DFT results

| Crystal | Space group | Case | Method | Calculated band gap E<sub>g</sub> [eV] |
|---|---|---|---|---|
| Nb<sub>4</sub>V<sub>2</sub>Mo<sub>3</sub>(10-10) surface | No. 164 | t<sub>film</sub> = 3.9 Å | GGA-PBEsol | 0.00 |
| Cr3C | Pnma | (010) surface, 13.2 Å film | HSE | 0.00 |